Calculated properties

surface-bound MoF5 on (10-11)-oriented hexagonal MoSi2 with silicon termination by detailed balance with unit sticking on optB88-vdW//rev-vdW-DF2 (remark: the same calculation in rev-vdW-DF2 missed its lab check on binding energies; the surface itself rearranges) => log10 of the rate constant for desorption in s⁻¹ at 200 °C -6.5, log10 of the rate constant for desorption in s⁻¹ at 300 °C -2.1, log10 of the rate constant for desorption in s⁻¹ at 400 °C 1.0
Si(111) covered by 1 ML H (one per top Si atom), etch step (*Si)3SiH + HF(g) + H2O(g) → (*Si)2SiHF + *SiH + H2O(g) (HF breaking the Si-Si back bond, with H2O as the proton's relay), surface unit cell of 1.15 nm² by r2SCAN+rVV10 (remark: not checked against measurements) => total adsorption energy of both molecules before reaction, negative if bound -0.68 eV, reaction energy from the separated reactants to the separated products -0.32 eV, final-state energy before desorption, relative to the separated reactants -0.52 eV, energy change on desorption of the gaseous product 0.20 eV
zinc-blende GeSi, Fe_i center, ordered alloy, +1 charge state, total spin 3/2, near-C3v symmetry by r2SCAN on HSE06 geometries => summed spin population Σρ(Fe) 2.64 electrons, summed spin population Σρ(Ge) 0.12 electrons, summed spin population Σρ(Si) 0.25 electrons
amorphous SiO2 surface at a coverage of 4.1 OH per nm², C atom (in a molecule with no bond to the surface; bonded to O and 2 C) of intact adsorbed acetone, adsorbed at a surface density of 0.69 × 10¹⁴ per cm² by r2SCAN on r2SCAN+rVV10 geometries (remark: one small patch, and a learned potential made the glass; the surface is metastable, as it has a lower form; at best metastable, as a reacted form is lower) => ground-state Bader charge of C 0.94 e
distorted, bare (100) slab of cubic TaN, C atom (in C2H3O; bonded to O and C, and to Ta of the surface) of reacted acetic acid (split into C2H3O (on Ta) and OH (on Ta)), adsorbed at a surface density of 0.65 × 10¹⁴ per cm² by r2SCAN+rVV10 (remark: the thin slab distorts; the surface is metastable, as it has a lower form; other products may be lower) => r(C-O) 1.29 Å, bonded C–C distance 1.49 Å, carbon–tantalum bond distance to the surface 2.20 Å, z coordinate relative to the highest non-hydrogen atom of the slab without adsorbate 1.5 Å
rutile TiO2 with 2 Al for Ti and 1 O vacancy in 8 formula units, lowest arrangement found, (100) film clamped to the lattice of RuO2, space group P1 by r2SCAN+rVV10 (remark: not checked against measurements; functionals give different space groups) => strain energy relative to the unstrained cell 72.2 meV per formula unit, ½(σ_11 + σ_22) in the film plane (positive when tensile) 7.0 GPa, in-plane strain ε_∥ applied via the basal lattice parameter (> 0 for tension) -1.49 %, in-plane epitaxial strain applied through c (positive for tension) 5.16 %
isolated neutral Sn–Ba atom pair, head-on impact, CM-frame energies, lowest electronic state obtained by scalar-relativistic LDA (remark: not checked against measurements) => distance of closest approach at 1000 eV 0.739 Å, distance of closest approach at 3000 eV 0.533 Å
Ir(111)-(2×2) with 0.25 ML of O in fcc sites, C atom (bonded to F and 2 C, and to Ir of the surface; one of 2 alike) of intact adsorbed hexafluorobutadiene, adsorbed at a surface density of 0.98 × 10¹⁴ per cm² by PBEsol ΔSCF on r2SCAN+rVV10 geometries (remark: its lab check passed, but had no case like this; at best metastable, as a reacted form is lower; a bond of the surface opens) => carbon 1s electron binding energy below the Fermi level after calibration against a single experimental peak 286.32 eV
NiAs-type IrSn (P63/mmc), r2SCAN structure by r2SCAN+SOC + Boltzmann transport with a constant mean free path (remark: not checked against measurements) => three-axis average of the transverse orbital MR at a field-mean free path product of 100 T nm 1.0 %, three-axis average of the transverse orbital MR at a field-mean free path product of 1000 T nm 31 %, longitudinal Lorentz-force magnetoresistance Δρ/ρ_0 (three-axis mean, B × mean free path = 100 T nm) 0.32 %, longitudinal Lorentz-force magnetoresistance Δρ/ρ_0 (three-axis mean, B × mean free path = 1000 T nm) 8.0 %
monoclinic HfO2 (P21/c), Cr on Hf's site, charge -2, spin 2, about C1 symmetry, nucleus: O with 3 Hf at 2.05 to 2.13 Å, 3.31 Å from the atom with the most spin by DD-PBE0 on HSE06 geometries => a_iso(¹⁷O) -1.21 MHz, b(¹⁷O) in A∥ = a + 2b -0.53 MHz, net spin within the atom's Voronoi cell 0.013 electrons
wurtzite AlN with Lu on 8.33% of the cation sites, (0001) film at -2% biaxial strain, one quasi-random Al44Lu4N48 cell, uniform polarization reversal through the layered hexagonal structure by DFT (LDA) (remark: the same calculation in r2SCAN+rVV10 missed its lab check; real films switch at far lower fields) => intrinsic switching field from the maximum slope of the energy path, forward 43.0 MV/cm, intrinsic coercive field for backward switching, from the steepest slope of the energy path 43.1 MV/cm
the gas-phase reaction MoCl5(NEt2) → MoCl5 + NEt2 by a collision-limit estimate on r2SCAN-D4//PBE0-D3(BJ) (remark: not checked against measurements; the program warned about an electronic state) => upper-bound log10 k(p→∞) at 200 °C, with k in s⁻¹ 4.0, upper-bound log10 k(p→∞) at 300 °C, with k in s⁻¹ 6.7, upper-bound log10 k(p→∞) at 400 °C, with k in s⁻¹ 8.7
I-covered Al(111) at a coverage of 10.9 I atoms/nm², starting from the clean surface, surface unit cell of 0.83 nm² by r2SCAN+rVV10 (remark: a rebuilt layer, which a real surface needn't reach; from a provisional projection) => initial (pre-modification) average ICOHP of the surviving Al–Al back bonds of a lifted surface Al that gains 1 I from the added atoms -2.21 eV, ICOHP_avg of the unbroken back bonds to Al following modification (raised surface Al bearing 1 added I) -3.14 eV
an isolated pair of neutral Be and Cr atoms, lowest electronic state found, the interaction energy over the bare nuclei's repulsion by scalar-relativistic r2SCAN (remark: not checked against measurements) => ratio of the interatomic potential to the unscreened nuclear Coulomb repulsion at 2.2 Å -0.00129
4H-SiC (P63mc), Pt on Si's site, on the hexagonal site of Si, net spin 3 μB at charge -1 and 2 μB at charge -2 by HISS (remark: this method missed its lab check) => E(-/2-) - E_VBM 3.00 eV, E_CBM - E(-/2-) 0.68 eV
an isolated pair of neutral Ne and Pb atoms, lowest electronic state found, spin-unrestricted by scalar-relativistic r2SCAN => 2M_S at R = 0.6 Å 0.00, 2M_S at R = 0.7 Å 0.00, 2M_S at R = 0.8 Å 0.00, 2M_S at R = 0.9 Å 2, 2M_S at R = 1 Å 2, 2M_S at R = 1.1 Å 2
amorphous Si3N4 with surface densities of 4.3 NH2 and 4.3 NH per nm², inhibitor layer of pivalic acid (bound by tBuCOOH + NH2* → C5H9O2* + NH3), 1.16 nm² surface unit cell by rev-vdW-DF2//r2SCAN+rVV10 (remark: r2SCAN+rVV10 missed its lab check on layers' densities and losses; one patch of a glass that a learned potential made; the slab has a lower form) => saturation uptake per unit area, until sites run out or further molecules gain over 0.6 eV less than the first 2.6 molecules per nm²
zinc-blende AlAs, Si_As center, q = -1 by DFT-HSE06 => isotropic on-site force constant of Si 12.6 eV/Å²
amorphous Ga2O3, O atom (bonded to 3 Ga at 1.83 to 1.91 Å) (the lower in coupling of 2 such), defect-free, quenched sample 2 by HSE06 on r2SCAN geometries (remark: such values missed their lab check; a learned potential made the glass) => ¹⁷O quadrupole coupling constant (C_Q) 5.82 MHz
one added water molecule (whole or as two hydroxyls) in amorphous In-Zn oxide (In:Zn = 5:1), at a site beside a void where it rests at charge 0 as two hydroxyls, with O bonded to In at 2.14 Å, In at 2.16 Å, and O bonded to In at 2.29 Å, In at 2.29 Å, In at 2.34 Å by HSE06 (relaxed in HSE06) (remark: a learned potential made the glass; not checked against measurements, and a related check on crystals missed; one site in one model; includes a lasting rearrangement of the glass) => E_2OH − E_molecule -1.23 eV
H3O⁺-mediated Si–O bond hydrolysis in Si(OSiH3)2(OH)–OSiH3 (SiO2 cluster model) in aqueous solution, associative attack at 1 molar etchant, with 3 more water molecules included explicitly by ωB97M-V/C-PCM//B3LYP-D4 (remark: this method missed its lab check; the change with temperature is unreliable; probably too high, as the hydronium must stay beside the bond) => log10 of the Eyring rate constant per bond (s⁻¹) at 80 °C and 1 M etchant -2.9, log10 of the Eyring rate constant per bond (s⁻¹) at 160 °C and 1 M etchant -2.0
bimolecular gas-phase exchange NbCl5 + SiH2I2 → NbCl4I + SiH2ClI by ωB97M-V//ωB97X-D3(BJ) => transmission coefficient κ (Eckart tunneling, highest TS, 100 °C) 1, transmission coefficient κ (Eckart tunneling, highest TS, 200 °C) 1, transmission coefficient κ (Eckart tunneling, highest TS, 300 °C) 1, transmission coefficient κ (Eckart tunneling, highest TS, 400 °C) 1
substrate-free Hf0.5Zr0.5O2 film 6 cation layers thick, cut parallel to the (100) plane of the monoclinic P21/c crystal, alternating planes of hafnium and zirconium, uptake of 4 H2O per 27 Å² cell on each face by r2SCAN+rVV10 (remark: not checked against measurements; some molecules are loosely bound and turn easily; sensitive to the arrangement of H) => mean bond length of oxygen with 4 cation neighbours on the face of higher vacuum level E_vac 2.18 Å, average Bader charge of O bonded to 4 cations at the surface with the higher vacuum level -1.35 e, avg. bond length of OH bound to 1 cation (higher-E_vac face) 2.02 Å, mean Bader charge on OH coordinated to 1 cation on the higher-vacuum-level side -0.66 e, mean d(cation–OH) for OH bonded to 2 cations on the face with higher E_vac 2.12 Å, mean Bader charge on OH coordinated to 2 cations on the higher-vacuum-level side -0.67 e
an isolated pair of neutral S and Pb atoms, lowest electronic state found, spin-unrestricted by scalar-relativistic r2SCAN => mean-square total spin ⟨S²⟩ at a distance of 0.7 Å 0.00, mean-square total spin ⟨S²⟩ at a distance of 0.8 Å 0.00, mean-square total spin ⟨S²⟩ at a distance of 0.9 Å 0.00, mean-square total spin ⟨S²⟩ at a distance of 1 Å 0.00, mean-square total spin ⟨S²⟩ at a distance of 1.1 Å 0.00, mean-square total spin ⟨S²⟩ at a distance of 1.2 Å 0.00
monoclinic O2Zr, Sb_Zr center, lowest formation energy configuration for each q by DFT-r2SCAN (remark: not checked against measurements) => lowest eigenvalue of the elastic dipole tensor in charge state +1, with the Fermi level at the VBM (positive for lattice expansion) -8.0 eV, elastic dipole tensor, middle principal component, q = +1, E_F at VBM, positive if the defect expands the lattice -1.4 eV, P_1 in the +1 charge state for E_F = E_v (elastic dipole principal values ordered P_1 ≥ P_2 ≥ P_3, positive for dilatation of the crystal) 5.6 eV
Ru(chd)(CO)3 adsorbed on Ru(0001) precovered with 7.5 CO per nm², 1.59 nm² cell, chd: 1,3-cyclohexadiene by rev-vdW-DF2 => minimum Ru-Ru bond length between adsorbate and surface 2.77 Å, minimum adsorbate–surface C–Ru distance 2.17 Å, minimum adsorbate–surface O–Ru distance 2.14 Å, length of the longest Ru-C bond within the adsorbed species 2.28 Å, longest C-C bond length in the adsorbate 1.54 Å, length of the longest C-O bond within the adsorbed species 1.25 Å
gas-phase dissociative ionization e⁻ + BCl2(dmae) → BCl2⁺ + dmae + 2 e⁻, dmae: 2-dimethylaminoethoxo by ωB97M-V//ωB97X-D3(BJ) (remark: not checked against measurements) => thermodynamic threshold (T = 0 K) 13.65 eV
non-crystalline InGaZnO4 formed by cooling at 3 kelvin per picosecond, Ga atom (bonded to 4 O; 3.78 Å from the defect) at an O vacancy (charge +2; the missing O was bonded to 1 In and 2 Ga; nearest metals Ga at 2.2 Å, In at 2.5 Å, Ga at 2.7 Å, Ga at 3.2 Å and In at 3.7 Å) by LAK on r2SCAN geometries (remark: such values missed their lab check; a learned potential made the glass; includes a lasting rearrangement of the glass) => nuclear quadrupole coupling constant C_Q of ⁷¹Ga 6.1 MHz
HCO adsorbed on Cu(111) by rev-vdW-DF2 (remark: this method missed its lab check) => formation energy relative to CH4(g), H2O(g) and H2(g) 2.50 eV
single Pd adatom on a free-standing pristine 1H-MoSe2 monolayer by rev-vdW-DF2 on r2SCAN+rVV10 geometries (remark: not checked against measurements) => E_b for penetration through the sheet, from the landing site 3.31 eV
elementary step TaBr5* + AlI3* → AlBrI3* + TaBr4* on Al-terminated Al3Ta(110) by optB88-vdW//rev-vdW-DF2 (remark: this method puts whole depositions too far uphill; a bond is so stretched that an adsorbate may be little more than its pieces) => energy change of the surface reaction, each species adsorbed on its own -0.55 eV
o-HfO2 (Pca2₁, polar) with 3.12% of O sites vacant and uncompensated, variable-cell relaxation to zero stress, Hf32O62 supercell by r2SCAN+rVV10 => average effective coordination number of Hf 6.6, mean bond length of hafnium atoms 2.129 Å, average effective coordination number of O 3.4, mean bond length of oxygen atoms 2.128 Å